First-principles data

Crystal & Symmetry & Functional & Mean electron effective mass [m_e] \\
\hline
FeCu3Na4O8 & R-3m & r2SCAN+U & 1.50 \\
W2LuCsO8 & P2/c & r2SCAN & 5.00 \\
NdK3P2S8 & P2_1/c & r2SCAN+rVV10 & 1.40 \\
Fe4BaO7 & P6_3/m & r2SCAN+U & 4.80 \\
C8H5F & P2_1 & r2SCAN+rVV10 & 5.30 \\
PaHgRb2Cl6 & R3 & r2SCAN+rVV10 & 31.00 \\
AcRuO4Br & C2/m & r2SCAN & 12.00 \\
C6H12BO4N2Br & P1 & r2SCAN+rVV10 & 4.50 \\